DFT results

Calculations on a single H trapped at an O vacancy in amorphous In–Zn–O with an In:Zn cation ratio of 2:1 (charge -1, H coordinated by Zn at 1.74 Å and In at 1.95 Å, nearest-neighbour O of H at 2.47 Å) with r2SCAN (remark: a learned potential made the glass; this method's wavenumbers just missed their lab check) yield a highest harmonic wavenumber of H of 1298 cm^-1 and a Bader charge of H of -0.47 e.
Calculations on V_OH defect (one H inside an O vacancy) in a-In-Ga-Zn-O with In:Ga:Zn = 1:3:2 (charge -1, H coordinated by In at 1.79 Å and Zn at 2.11 Å, nearest-neighbour O of H at 2.52 Å) with r2SCAN (remark: a learned potential made the glass; this method's wavenumbers just missed their lab check) yield a highest harmonic wavenumber of H of 1612 cm^-1 and a Bader charge of H of -0.44 e.